In5N2P2Sb (No. 160) by r2SCAN meta-GGA -> density 5.682 g/cm³, mean distance to the nearest neighbour 2.357 Å, lattice constant a 3.969 Å, lattice constant c 50.50 Å, mean distance from the In site to its first shell of neighbours 2.384 Å
CsSnBr3 (P4/mbm), on the lattice of CsPbBr3 by revM11 -> median energy of the optical transitions 10.86 eV
Mg2GeTe4 (No. 121) by evGW0@PBEsol -> calculated band gap 2.14 eV
RaAg2SiSe4 (I222) by HSE06 hybrid DFT -> calculated smallest direct gap 1.951 eV, hole mass (harmonic mean over directions) 0.393 m_e